First-principles data

Calculations on Sn₉Si₃O₁₆ (C222) (+3% biaxial strain in the (001) plane) with r2SCAN yield an E_strain of 14.25 meV atom⁻¹ and a direction-averaged in-plane stress σip (positive for tension) of 4.731 GPa.
Calculations on K₂Sb₂Al₂O₇ (P-3m1) (+1.2% shear strain between [1-100] and [0001]) with PET-MAD-S 1.6 (machine-learned potential) yield an E_strain of 0.066 meV atom⁻¹ and a shearing stress of 0.114 GPa.
With PET-OMat-S (machine-learned potential), we obtain for FeNiB2 (Amm2) (+1% biaxial strain in the (001) plane, other dimensions held) an E_strain of 2.836 meV atom⁻¹ and a direction-averaged in-plane stress σip (positive for tension) of 5.471 GPa.
With PBE+D3(BJ), we obtain for InGaAlAs₃ (indium gallium aluminum arsenide) (P3m1) (+1.5% uniaxial strain along [11-20]) an E_strain of 1.355 meV atom⁻¹ and a σ_uniaxial (tensile > 0) of 1.308 GPa.
Calculations on InGa2AsSb2 (I-4m2) (+1% uniaxial strain along [100]) with LDA yield an E_strain of 0.644 meV atom⁻¹ and a σ_uniaxial (tensile > 0) of 0.767 GPa.
Calculations on rock-salt scandium(III) nitride (Fm-3m) (+1% uniaxial strain along [001]) with RPBE yield an E_strain of 0.997 meV atom⁻¹ and a σ_uniaxial (tensile > 0) of 2.801 GPa.
With PET-OMat-S+D3(BJ) (machine-learned potential), we obtain for Cs2TiCl6 (Fm-3m) (+0.75% shear strain between [110] and [001]) an E_strain of 0.036 meV atom⁻¹ and a shearing stress of 0.052 GPa.
With MACE-MPA-0 (machine-learned potential), we obtain for L12 PtAu₃ (+1% uniaxial strain along [111]) an E_strain of 0.659 meV atom⁻¹ and a σ_uniaxial (tensile > 0) of 1.217 GPa.
With PBEsol, we obtain for InGa3Al2P6 (P-4m2) (-1% biaxial strain in the (110) plane) an E_strain of 1.757 meV atom⁻¹ and a direction-averaged in-plane stress σip (positive for tension) of -1.294 GPa.
Calculations on intermetallic BiSn (Fm-3m) (-1% uniaxial strain along [110]) with PET-OMAD-S (machine-learned potential) yield an E_strain of 0.390 meV atom⁻¹ and a σ_uniaxial (tensile > 0) of -0.397 GPa.
With r2SCAN+D3(BJ), we obtain for Al₂PAs (R3m) (-0.5% uniaxial strain along [1-100]) an E_strain of 0.220 meV atom⁻¹ and a σ_uniaxial (tensile > 0) of -0.645 GPa.
With SevenNet-0 (machine-learned potential), we obtain for an atomically thin sheet of tungsten(IV) telluride (WTe₂) (-0.75% biaxial strain in its plane) an E_strain of 0.888 meV atom⁻¹ and an average in-plane stress (tensile positive) of -0.532 N/m.